DFT results

PBEsol predicts that monoclinic Au4Cu5Zn (C2/m, No. 12) has a bulk modulus K of 165 GPa.